Calculated properties

compound & space group & system & theory & remark & result \\
\hline
a-InGaZnO (In:Ga:Zn = 10:1:1) & - & O atom (bonded to 4 In at 2.04 to 2.24 Å), defect-free, melt-quenched sample 6 & LAK on r²SCAN geometries & such values missed their lab check; a learned potential made the glass & ¹⁷O quadrupolar coupling constant C_Q -1.22 MHz \\
SnGeSeTe monolayer of the SnS structure type whose top side carries Ge and Te and whose bottom side carries Sn and Se & - & after relaxation of an initially polar structure & HSE06 on r²SCAN+rVV10 geometries & not checked against measurements & E_VBM − E_vac,above at k = 0.80·ΓX -4.687 eV; conduction band minimum relative to the vacuum above (at 0.11 of the way from Y to S) -3.482 eV \\
4H-CSi & - & P-for-Si substitution neighboring a vanadium-for-Si substitution, 4H polytype, charge 0, spin 1, on the quasi-cubic site of Si and the quasi-cubic site of Si, about C1 symmetry, nucleus: Si with 4 C at 1.84 to 1.90 Å, 3.09 Å from the atom with the most spin & PBEsol on HSE06 geometries & the isotropic part lacks core polarization & isotropic part of the ²⁹Si hyperfine tensor -24.9 MHz; anisotropic ²⁹Si hyperfine constant b (A∥ = a + 2b) -0.85 MHz \\
amorphous In-Ga-Zn oxide (In:Ga:Zn = 1:1:4) & - & O atom (bonded to 2 In and 2 Zn; 2.88 Å from the defect) at an O vacancy holding one H (charge -1; as H on metal; the missing O was bonded to 1 Ga and 2 Zn; nearest metals Ga at 1.6 Å, Zn at 1.7 Å, Zn at 2.3 Å, Zn at 3.1 Å and Zn at 3.2 Å) & DFT (r2SCAN) & not checked against measurements; a learned potential made the glass; metals trap two of the electrons, and in HSE06 such forms are almost never as stable as charge +1; without the cell's charged background, about 0.2 eV higher per unit of positive charge; with the core hole its sign may differ & O 1s binding energy shift in the initial-state approximation, relative to the O mean in the pristine film 0.06 eV; defect-induced initial-state shift in the O 1s binding energy of the same atom 0.01 eV \\
silyl-transfer reaction ZrCl4 + Si2Cl6 → Zr(SiCl3)Cl3 + SiCl4 in the gas phase & - & - & PBE0-D3(BJ)//ωB97X-D3(BJ) & not checked against measurements & ΔH‡ (298 K, singlet path, vs. separated reactants) 166.5 kJ/mol \\
alpha-Al2O3 & R-3c & Ga on Al's site next to interstitial O, charge +1, spin 1/2, about C1 symmetry, nucleus: O with 1 O at 1.32 Å and 2 Al at 1.88 to 2.03 Å, 1.32 Å from the atom with the most spin & hybrid DFT (HSE06) & - & isotropic ¹⁷O HFCC -25.9 MHz; anisotropic part b of the ¹⁷O hyperfine interaction (A∥ = a_iso + 2b) -52.6 MHz; e²qQ/h for ¹⁷O -14.6 MHz; EFG asymmetry parameter η 0.58; local spin population from Voronoi analysis 0.270 electrons; Ns↑ − Ns↓ in the atom's PAW sphere 0.005 electrons \\
amorphous oxide of Ga and Zn in the atomic ratio 2:1 & - & O atom (neighbours Ga at 1.84 Å (which has 4 O), Ga at 1.87 Å (5 O), Zn at 2.08 Å (4 O), Zn at 2.17 Å (5 O); 2.47 Å from the defect) at an O vacancy (charge +2; the missing O was bonded to 3 Ga; nearest metals Ga at 2.4 Å, Ga at 2.5 Å, Ga at 2.6 Å, Ga at 2.8 Å and Zn at 3.0 Å), 1 eV broadening, energies calibrated against the measured ZnO peak & r²SCAN with a full core hole & not checked against measurements; a learned potential made the glass; includes a lasting rearrangement of the glass & maximum cross-section σ_max of the 1st of 2 O K-edge absorption peaks 1.27 Mb; O K-edge absorption cross section at the 2nd of 2 peaks 0.97 Mb \\
amorphous oxide of In and Zn in the atomic ratio 1:2 & - & O atom (bonded to 2 In and 2 Zn; 3.81 Å from the defect) at interstitial H (charge -1; as H on metal; nearest metals Zn at 1.6 Å, Zn at 1.8 Å, Zn at 2.5 Å, In at 2.9 Å and Zn at 3.3 Å) & HSE06 on r²SCAN geometries & such values missed their lab check; a learned potential made the glass; usually not the lowest form at this charge & ¹⁷O quadrupolar coupling constant C_Q 2.28 MHz \\
Ru(acac)2(CO)2 adsorbed on Ru(10-15) precovered with 8.9 H per nm² & - & 1.69 nm² cell, acac: acetylacetonate & rev-vdW-DF2 & - & q_Bader(ads) -0.64 e; adsorption-induced work function change -1.50 eV; highest harmonic vibrational frequency of the adsorbate 3114 cm⁻¹ \\
gaseous TiH & - & name: titanium monohydride & PBE0-D3(BJ)//ωB97X-D3(BJ) & - & electron affinity E(optimized neutral) − E(optimized anion) 0.57 eV \\
hexagonal GaN & - & Pd_Ga, charge -1, spin 1, about Cs symmetry, nucleus: N with 3 Ga at 1.91 Å and 1 Pd at 2.14 Å, 2.14 Å from the atom with the most spin & hybrid DFT (HSE06) & - & ¹⁴N A-tensor eigenvalue of smallest magnitude 12.0 MHz; principal component of A(¹⁴N) with the second-largest magnitude 13.0 MHz; A(¹⁴N) principal value (largest in magnitude) 26.9 MHz; core contribution to A_iso(¹⁴N) -4.97 MHz \\
reaction Ir(C2H4)2(acac)* → Ir(CH3C(O)CC(CH3)O)(C2H4)2* + H* on Ir(111) precovered with 11.2 Al per nm² & - & 1.61 nm² cell, acac: acetylacetonate & rev-vdW-DF2 & this method missed its lab check on clean surfaces' barriers; the surface itself rearranges; an adsorbed state may be short-lived; the barrier may be too high, as the path starts above the reactants' lowest state; the search may have missed a lower arrangement of the layer & activation energy from the adsorbed reactant 1.87 eV \\